Computed values

1. Ag2B2Te3Se (space group C2): SevenNet-l3i5 (machine-learned potential) (remark: doubtful: the cell and its end members may not have kept one structure) mixing energy relative to AgBSe2 and AgBTe2 in the I-42d structure 7.220 meV per atom
2. AgBTeSe (space group I212121): r2SCAN (remark: doubtful: the cell and its end members may not have kept one structure) mixing energy relative to AgBSe2 and AgBTe2 in the I-42d structure 7.320 meV per atom